Computed values

rigid-ion Morse (force field) predicts that strontium zirconium oxide (space group Cmcm) (+3.6% shear strain between [100] and [001]) has an energy relative to the unstrained cell of 4.313 meV/atom and a shear stress of 2.730 GPa. PET-OMat-S (machine-learned potential) gives Mn4P3 (space group C2/m) a formation energy of -0.55 eV/atom. r2SCAN predicts that AlGa5P2As4 (space group Pmm2) has a calculated smallest direct gap of 1.569 eV. PBEsol predicts that Ni5Pd4PtFe2 (space group Pm) (+1.5% biaxial strain in the (001) plane) has a lattice constant a of 5.343 Å, a lattice constant b of 3.666 Å, a lattice constant c of 8.205 Å, a density of 11.18 g/cm³, a mean distance to the nearest neighbour of 2.527 Å and a shortest distance from Pd to its first shell of neighbours of 2.554 Å.